Simulation summary

Q: What does r2SCAN give for a neutral Se vacancy (Vac_Se) (site 3 of 3) in a sheet of V2Se3 (30-atom cell)?
A: The work function is 5.01 eV.